Calculated properties

MeCpH adsorbed on Rh(211), MeCpH: 1-methylcyclopentadiene; detailed balance with unit sticking on r2SCAN+rVV10//rev-vdW-DF2 (remark: the same calculation in rev-vdW-DF2 missed its lab check on binding energies; the slab's lower magnetic state isn't used); log10 of the desorption rate constant in s⁻¹ (200 °C) -15.8; log10 of the desorption rate constant in s⁻¹ (300 °C) -9.8; log10 of the desorption rate constant in s⁻¹ (400 °C) -5.7